First-principles data

Q: What does r2SCAN meta-GGA give for TlRa2BiO6 (I4/m)?
A: The closest Bi–O contact distance is 2.10 angstrom, the closest Tl–O contact distance is 2.23 angstrom and the closest Ra–O contact distance is 2.90 angstrom.